Computed values

Q: What does r²SCAN give for intermetallic Sr$_3$Mg$_4$Au$_4$ (space group Immm)?
A: The Bader volume averaged over Sr sites is 20.1 Å^3, the Bader volume averaged over Mg sites is 8.9 Å^3 and the Bader volume averaged over Au sites is 44.9 Å^3.

Q: What does r2SCAN+rVV10 give for cesium manganese scandium sulfide (CsMnScS$_3$) (space group Cmcm)?
A: The Bader volume averaged over Cs sites is 35.5 Å^3, the Bader volume averaged over Mn sites is 12.5 Å^3, the Bader volume averaged over Sc sites is 10.3 Å^3 and the Bader volume averaged over S sites is 30.6 Å^3.